Computed values

Formula	Symmetry	Case	measured	Method	Remark	Result
Si₇C	I4̄2m	at 5 GPa	-	sX-LDA	-	calculated smallest direct gap 0.592 eV
V₂GeSi₃	Amm2	-	-	MS-PBEl	-	density of states within about 0.2 eV of the Fermi energy 0.410 states/eV per atom
Ag₃Cu	I4/mmm	-	-	r²SCAN+rVV10	-	cell volume per atom 15.6 Å3/atom
SnPbTi2O6	I4mm	-	-	GGA-PBEsol	-	cell volume per atom 12.9 Å3/atom
η-AuSn₄	Ccce	-	-	GGA-PBEsol	-	frequency of the lowest Γ-point optical mode (negative values denote imaginary frequencies) 31.19 cm-1
ZnInAl₃	Cm	-	-	r2SCAN meta-GGA	-	frequency of the lowest Γ-point optical mode (negative values denote imaginary frequencies) 60.25 cm-1
NbReMo₂Se₈	Pmm2	-	-	r²SCAN+D3(BJ)	-	frequency of the lowest Γ-point optical mode (negative values denote imaginary frequencies) 27.01 cm-1
Cu₂CdSnSSe₃	Cm	-	-	TASK	-	hole eff. mass (directional harmonic avg.) 0.234 mₑ
La₃Zn₂Ga	P4/mmm	-	-	r2SCAN meta-GGA	-	frequency of the lowest Γ-point optical mode (negative values denote imaginary frequencies) 59.95 cm-1
SnGeSi₆	P4̄2m	-	-	GGA-PBEsol	-	frequency of the lowest Γ-point optical mode (negative values denote imaginary frequencies) 76.92 cm-1
YRuPO	P4/nmm	-	-	SevenNet-l3i5 (machine-learned potential)	without LO-TO splitting	top zone-centre optical mode 471 cm-1
InPS₃	Immm	-	-	r2SCAN meta-GGA	-	calculated bandgap 1.70 eV
BeSe	P4/nmm	-	BeSe (F-43m): band gap = 4.2 eV	HSE06+D3(BJ)	-	calculated bandgap 3.51 eV
VCr₃SeS₅	P1	-	-	HSE06 hybrid DFT	not the ground state	calculated bandgap 1.14 eV
RuSe₂	C2/m	-	-	r²SCAN+D3(BJ)	-	minimum distance from Se to its nearest neighbors 2.359 Å; maximum first-shell bond length around selenium 2.566 Å
BaSrI₂Br₂	Pmn2₁	-	-	GGA-PBEsol	-	cell volume per atom 33.9 Å3/atom